Computed values

formula & symmetry & system & method & remark & E$_{surf}$ [J/m^2] \\
\hline
cubic AlGaCo$_{2}$ & Fm$\bar{3}$m & (1 1 0) surface, slab thickness = 10.0 Å & hybrid DFT (HSE06) & doubtful: it includes the strain energy of another functional's geometry & 2.2 \\
tetragonal PdV & P4/nmm & (1 0 0) surface, slab thickness = 18.3 Å & DFT (LDA) & doubtful: it includes the strain energy of another functional's geometry & 2.5 \\
monoclinic WZnO$_{4}$ & P2$_{1}$/c & (0 1 0) surface, slab thickness = 4.7 Å & r2SCAN+SOC & - & 0.5 \\
TiTa2Ru4Al & P4/mmm & (110) surface, 8.7 Å film & HSEsol & doubtful: it includes the strain energy of another functional's geometry & 2.8 \\
orthorhombic PtSbSe & Pmn2$_{1}$ & (0 1 0) surface, slab thickness = 5.2 Å & DFT (r2SCAN) & - & 1.3 \\
AlBN2 & R3m & (11-20) surface, 7.1 Å film & SCAN+rVV10 & doubtful: it includes the strain energy of another functional's geometry & 1.7 \\
PbS2 & Pnnm & (100) surface, 10.8 Å film & DFT (PBEsol) & - & 0.4 \\
Ga2AsSb & Pmn21 & (100) surface, 6.2 Å film & hybrid DFT (HSE06) & - & 0.6 \\
orthorhombic Ga$_{3}$ZnY$_{4}$ & Imm2 & (1 0 0) surface, slab thickness = 4.0 Å & DFT (r2SCAN) & - & 1.3 \\
tetragonal GaAu$_{2}$MgBa & I$\bar{4}$m2 & (1 0 0) surface, slab thickness = 6.6 Å & vdW-DF-C09 & doubtful: it includes the strain energy of another functional's geometry & 1.1 \\
BaSr2In3 & P4/mmm & (110) surface, 8.6 Å film & optB88-vdW & doubtful: it includes the strain energy of another functional's geometry & 0.6 \\
Pt3Sn4 & C2/m & (001) surface, 16.2 Å film & r2SCAN+SOC & - & 0.8 \\
tetragonal CuCoTi$_{6}$ & I4/mmm & (1 0 0) surface, slab thickness = 6.3 Å & DFT (LDA) & doubtful: it includes the strain energy of another functional's geometry & 2.2 \\
tetragonal SnCd$_{4}$Se$_{5}$ & I4/mmm & (1 0 0) surface, slab thickness = 4.0 Å & PET-MAD-S 1.6 (machine-learned potential) & - & 0.3 \\
orthorhombic PdMgSr & Pnma & (1 0 0) surface, slab thickness = 11.3 Å & DFT (r2SCAN) & - & 0.9 \\
tetragonal AlCu$_{2}$Ta & P4mm & (1 1 0) surface, slab thickness = 8.0 Å & hybrid DFT (HSE06) & doubtful: it includes the strain energy of another functional's geometry & 2.0 \\